Simulation summary

## Sb3Sn4 (R-3m, rhombohedral)
phonons alone in r2SCAN, at 300 K results
electron mean free path λ at 300 K (r2SCAN): 10.5 nm

## Ni3O14Y4Zr (Pmna, orthorhombic)
r2SCAN+U results
bulk elastic modulus: 199 GPa

## TiSn4S6 (Cc)
HSE06, on the structure from r2SCAN+rVV10 results
high-frequency dielectric constant (HSE06): 7.64

## indium monoselenide (Pnma, orthorhombic)
HSE06 results
calculated band gap Eg: 1.90 eV
experiment: InSe (phase not stated): band gap 1.19 eV (single crystal, 293 K)